Calculated properties

According to r2SCAN+rVV10, amorphous Ge30Sb16Se6Te48 (remark: a learned potential made the glass) has a harmonic heat capacity (500 K) of 0.230 J/(g K) and a harmonic heat capacity (600 K) of 0.231 J/(g K).